LDA + Kubo-Greenwood on PBEsol geometries run on monoclinic AlCu (C2/m), Cl randomly substituted for Cu, 12% of Cu sites, equivalent to 6.0 per 100 total lattice sites, no thermal vibrations, isotropic average (remark: the lattice partly rebuilt itself on relaxing) finished: residual resistivity = 97.1 μΩ cm, residual resistivity per defect concentration = 16 μΩ cm per % of sites
LAK on r2SCAN geometries run on a-In-Zn-O (cation ratio In:Zn = 5:1), In atom (bonded to 5 O; 3.02 Å from the defect) at interstitial H (charge +1; as a hydroxyl; nearest metals Zn at 2.5 Å, Zn at 2.5 Å, In at 2.7 Å, In at 2.7 Å and In at 2.8 Å) (remark: such values missed their lab check, which had only other elements; a learned potential made the glass) finished: quadrupole coupling C_Q of ¹¹⁵In = -240 MHz
HSE06 on r2SCAN+rVV10 geometries run on polar o-ZrO₂ with 6.25% of the cations replaced by Mg and 3.12% of the O sites left vacant as compensation, Zr₃₀Mg₂O₆₂ SQS (one configuration), (001) film strained biaxially by +2%, collective polarization reversal, o-t-o path (remark: the tetragonal structure is distorted) finished: computed band gap (at the transition state) = 5.5 eV
HSE06 run on c-indium oxide, Te replacing O (TeO), charge +1, spin 1/2, about C1 symmetry, nucleus: O with 4 In at 2.17 to 2.26 Å, 3.51 Å from the atom with the most spin (remark: this charge is never the stable one) finished: principal ¹⁷O hyperfine value (smallest in size) = -26.4 MHz, principal ¹⁷O hyperfine value (middle in size) = -27.0 MHz, principal ¹⁷O hyperfine value (largest in size) = -43.8 MHz, core-polarization part of the isotropic ¹⁷O hyperfine coupling = 4.03 MHz
r2SCAN on HSE06 geometries run on alpha-quartz silica (P3₂21), C–K complex (C(Si)–Kᵢ), charge 0, spin 1/2, about C1 symmetry, nucleus: O with 1 C at 1.38 Å, 1 Si at 1.64 Å and 1 K at 2.80 Å, 1.38 Å from the atom with the most spin (remark: in a test radical the isotropic part was over 25% off the all-electron value) finished: isotropic ¹⁷O hyperfine coupling a = -17.8 MHz, axial ¹⁷O hyperfine coupling b (A∥ = a + 2b) = -17.0 MHz
r2SCAN on r2SCAN+rVV10 geometries run on clean (101) face of TiO₂ in the anatase structure, surface Ti atom (bonded to 5 O and H; 0.9 Å below the adsorbate-free surface's top heavy atom) beside intact adsorbed trisilylamine, surface concentration Γ = 0.86 nm⁻² (remark: at best metastable, as a reacted form is lower) finished: Bader charge of Ti (ground state) = 2.26 e
r²SCAN run on cubic TiRu (Pm3̄m), vacancy-mediated migration of Nb, on the Ru sublattice, in a pair with one Ru vacancy (remark: not checked against measurements; a structure wasn't relaxed in its final electronic state) finished: solute-vacancy binding energy (positive if they attract) = -0.10 eV
r2SCAN+rVV10 run on Ta-terminated TaN(111) / HfO₂ (001) (monoclinic, space group P21/c) / Ta-terminated TaN(111) capacitor with shorted electrodes, 8 cation planes thick, clamped to the polar phase's lattice, twofold axis a along the polar phase's long axis, rock-salt TaN strained to fit the film, abrupt single-domain model, planes counted from an interface, mean of both sides (remark: not checked against measurements) finished: mean cation Bader charge in cation plane 1 = 2.17 e, mean cation Bader charge in cation plane 2 = 2.64 e, mean cation Bader charge in cation plane 3 = 2.64 e, mean cation Bader charge in cation plane 4 = 2.64 e
r2SCAN+rVV10 run on an O vacancy with added 2 H near the interface of amorphous Al2O3 on SnO(001), 2.7 Å into the SnO from interface 1 (remark: one site in one model; the passivant doesn't stay bonded at the defect; this method missed its lab check) finished: O-H bond length (charge state +3) = 0.972 Å, harmonic O-H stretch wavenumber (charge state +3) = 3676 cm-1, anharmonic O-H stretch wavenumber (charge state +3) = 3502 cm-1, harmonic O-D stretch wavenumber (charge state +3) = 2676 cm-1, anharmonic O-D stretch wavenumber (charge state +3) = 2583 cm-1
HSE06 on r2SCAN+rVV10 geometries run on Na+Y co-substituted rocksalt ZnO (cation-site fractions: 8.33% Na, 8.33% Y), cell and ions relaxed to zero stress, single Zn₄₀Na₄Y₄O₄₈ SQS cell (remark: this method missed its lab check) finished: computed band gap (counting any defect levels) = 3.1 eV
r²SCAN run on a-In-Ga-O (cation ratio In:Ga = 2:1), Ga atom (bonded to 4 O; to 5 O without the defect; 2.30 Å from the defect) at an O vacancy holding one H (charge +1; as H on metal; the missing O was bonded to 2 In and 2 Ga; nearest metals Ga at 1.8 Å, In at 2.2 Å, Ga at 2.3 Å, In at 2.4 Å and Ga at 3.4 Å) (remark: such values missed their lab check; a learned potential made the glass; the structure isn't a minimum in HSE06) finished: quadrupole coupling C_Q of ⁷¹Ga = 37.0 MHz, field-gradient asymmetry η = 0.19
HSE06 + one-dimensional multiphonon theory run on zinc-blende ZnSe (F-43m), interstitial H, net spin 1 μB at charge 0 and 0 μB at charge -1 (remark: one charge is never the lowest (negative U); such values missed their lab check badly, and real capture can be far faster) finished: direct multiphonon capture cross-section at 300 K (electron capture at charge 0) = 3.9e-14 cm², direct multiphonon capture cross-section at 150 K (electron capture at charge 0) = 2.3e-14 cm², direct multiphonon capture cross-section at 450 K (electron capture at charge 0) = 4.4e-14 cm², direct multiphonon capture coefficient at 300 K (electron capture at charge 0) = 1.3e-06 cm³/s, activation energy of the capture cross-section near 300 K (electron capture at charge 0) = 0.01 eV
HSE06 run on In on Si's site near the interface of amorphous SiO2 on amorphous InGaZnO4, 5.8 Å into the amorphous SiO2 from interface 2, at a site bonded to 4 O (remark: one site in one model; involves a charge at which the stack's own anions bond to each other; not converged with the cell's size; this method missed its lab check; includes rebonding) finished: mass-weighted displacement ΔQ between the charge states (+1/-1) = 17.2 amu^½ Å
PBEsol run on Pt adatom on single-layer 1T-HfSe₂ (remark: the same calculation in r2SCAN+rVV10 missed its lab check on barriers) finished: hopping diffusion barrier in the easiest direction = 0.639 eV
r²SCAN run on substitutional scandium impurity at the Σ5 (310)[001] symmetric tilt grain boundary in face-centered cubic copper, uniaxial tensile strain along the GB normal at 0 K with fixed transverse dimensions, one scandium atom per 0.20 nm² of GB, bicrystal of 40 sites, 3.6 Å wide at its narrowest, 12 Å between GBs (remark: not checked against measurements; too small to tell from the scatter between runs) finished: change in the ideal tensile strength from the clean boundary's = 6.8 %
ωB97M-V/SMD//B3LYP-D4 run on the aqueous cleavage of the Si-N bond of Si(NHSiH3)2(OH)-NHSiH3 (a cluster model of silicon nitride) by acetic acid, 3 further explicit waters, etchant at 1 mol/L, associative path (remark: this method missed its lab check; ωB97M-V's Si-N barriers are far below those from measured etch rates) finished: Gibbs energy barrier at 25 °C (largest rise from the reactants or any minimum reached first) = 54.6 kJ/mol, log10 of the Eyring rate per bond in s⁻¹ (25 °C, 1 mol/L of etchant) = 3.2, log10 of the second-order Eyring rate constant per bond in L mol⁻¹ s⁻¹ (25 °C, dilute limit) = 3.2
PBEsol ΔSCF on r2SCAN+rVV10 geometries run on hydroxylated monoclinic ZrO2(-111), with 4.5 bridging OH per nm², C atom (bonded to H, N and 2 C; C-N 1.48 Å, C-C 1.53 to 1.54 Å) of intact adsorbed SiH3(NiPr2), coverage 0.75 per nm² (remark: not checked against measurements; a bond of the surface opens) finished: core-level C 1s binding-energy shift (relative to C bonded to H, N and 2 C in gaseous SiH3(NiPr2)) = -1.41 eV
PBEsol on HSE06 geometries run on magnesium oxide (MgO), Ga–vacancy complex (GaMg–VO), charge 0, spin 1/2, about C4v symmetry, nucleus: O with 6 Mg at 2.10 to 2.11 Å, 4.51 Å from the atom with the most spin, mean of 4 alike (remark: the sign means little, as η is near 1) finished: quadrupole coupling eQVzz/h of ¹⁷O = -0.20 MHz
r²SCAN run on gallium at the Σ9 (114)[11̄0] symmetric tilt grain boundary in bcc molybdenum, one segregated atom for every 0.84 nm² of boundary (remark: this method missed its lab check) finished: segregation energy from a substitutional site in bulk Mo (negative if bound) (most stable site) = -0.81 eV
BEEF-vdW on rescaled rev-vdW-DF2 geometries run on layer of F atoms adsorbed on the (111) surface of NiSi₂ terminated by Si, 5.9 F atoms per nm² (remark: the same calculation in rev-vdW-DF2 missed its lab check on pure metals) finished: mean adsorption energy per F atom (F taken from gaseous HF minus ½ H2, negative if exothermic) = -1.35 eV
r2SCAN molecular dynamics run on Ir(111), with a quarter layer of O in fcc hollows (2×2), recoil ejection of O from the surface, kick along the outward normal to the O atom, which has 3 O-Ir bonds to the surface and is outermost, 1.02 nm² cell at 0 K, one trajectory after a recoil of 4.96 eV finished: gain in potential energy (at 7.31 fs) = 1.44 eV, gain in potential energy (at 17.17 fs) = 3.48 eV, gain in potential energy (at 32.47 fs) = 4.22 eV, gain in potential energy (at 50.47 fs) = 4.42 eV
CCSD(T)//ωB97X-D3(BJ) run on gas-phase ion-pair formation e⁻ + ZnH(NHtBu) → Zn(NHtBu)⁺ + H⁻ + e⁻ (remark: not checked against measurements) finished: thermochemical threshold energy at 0 K = 10.09 eV
HSE06 run on O interstitial near the interface of SiO₂ and Si₀.₇₅Ge₀.₂₅(001) strained to Si, 3.7 Å inward from interface 2 in amorphous SiO₂, bonded to 1 O + 1 Si at q = 0 and to 2 Si at q = -2 (remark: one site in one model) finished: net spin moment (charge state 0) = 0.00 μB, length of the O atom's shortest bond, to O (charge state 0) = 1.451 Å, intrinsic atomic orbital (IAO) charge of the O atom (charge state 0) = -0.50 e
HISS run on an O vacancy near the interface of amorphous Al2O3 on amorphous InGaZnO4, 2.0 Å into the amorphous Al2O3 from interface 1 (remark: one site in one model; one charge is only metastable; the defect moves or rebonds away from this site; a lower structure may be missing; the same calculation in HSE06 missed its lab check) finished: transition level above valence band of amorphous InGaZnO4 (+2/+1) = 5.33 eV, transition level above valence band of amorphous InGaZnO4 (+2/0) = 4.12 eV
RPBE on r2SCAN geometries run on Ru2Al3 (I4/mmm), Au on Al's site, the lowest of the inequivalent sites (remark: not checked against measurements) finished: solution energy (against bulk Au and bulk Al) = 2.07 eV
HSE06 run on near-interface Si dangling bond with two Si neighbours and one O neighbour in Al:HfO₂/SiO₂/Si(001), 0.4 Å into the Si from interface 4, the lower (001) face of Si against SiO2, total charge 0, reaction: Si• + H2 → Si-H + H (remark: one path at one site in one model; the released atom ends up bonded, not free; an end point may not be fully relaxed; this method missed its lab check) finished: reverse barrier = 0.94 eV
optB88-vdW//rev-vdW-DF2 run on H2 adsorbed on Al-terminated γ-TiAl(110) precovered with 8.8 H per nm², 1.37 nm² cell (remark: the same calculation in rev-vdW-DF2 missed its lab check on clean surfaces) finished: adsorption energy (negative if bound) = -0.15 eV, change in adsorption energy from the clean surface (positive if weaker) = -0.09 eV
LAK on r2SCAN geometries run on a-In-Ga-O (cation ratio In:Ga = 1:1), In atom (bonded to 5 O; 3.36 Å from the defect) at an O vacancy (charge 0; the missing O was bonded to 3 Ga; nearest metals Ga at 1.5 Å, Ga at 1.6 Å, Ga at 2.4 Å, In at 3.4 Å and Ga at 3.4 Å) (remark: such values missed their lab check, which had only other elements; a learned potential made the glass) finished: quadrupole coupling C_Q of ¹¹⁵In = 262 MHz
RPBE on r2SCAN geometries run on AuAl2 (Fm-3m), Mn migration by the vacancy mechanism, on Al's site, paired with a vacancy of Al, rich limits set by the pure elements or spontaneous vacancies, ignoring other compounds (remark: the same calculation in r2SCAN missed its lab check; diffusion in real samples may be far faster) finished: activation energy of diffusion with equilibrium vacancies (Au-rich) = 1.70 eV, activation energy of diffusion with equilibrium vacancies (Al-rich) = 2.32 eV
r2SCAN on r2SCAN+rVV10 geometries run on (100)-oriented Si₀.₅Ge₀.₅ with a bare surface (tilted dimers, p(2×2) superstructure), surface Si atom (bonded to 2 Si and Ge, and to O of the adsorbate; 0.7 Å below the adsorbate-free surface's top heavy atom) beside intact adsorbed H2O, surface concentration Γ = 0.82 nm⁻² (remark: one random arrangement of the alloy) finished: Bader charge of Si (ground state) = 0.19 e, Bader charge of Si (with the core hole, counting its charge) = -0.49 e
LDA run on polar orthorhombic (Pca21) HfO2 with Eu on 6.25% of the cation sites and compensating vacancies on 1.56% of the O sites, stress-free, one quasi-random Hf30Eu2O63 cell, uniform polarization reversal with oxygen crossing the cation planes, through Pbcm (remark: the same calculation in r2SCAN+rVV10 missed its lab check; real films switch at far lower fields) finished: intrinsic coercive field from the path's steepest slope (forward) = 18.8 MV/cm, intrinsic coercive field from the path's steepest slope (backward) = 18.6 MV/cm
PBEsol run on otherwise H-covered Si(110), band of the Si-Si stretch of SiH3 bonded to Si (mixed with the motion of the slab's own bonds; one mode per cell) at the reacting site after the step SiH3CH3(g) → SiH3* + CH3* (at two bonded surface atoms (bare Si and bare Si)), 1.3 nm² cell (remark: not checked against measurements; the product may have lower forms; less sure, as it couples to atoms that were held) finished: infrared intensity (per cell, field normal to the surface) = 0.2 km/mol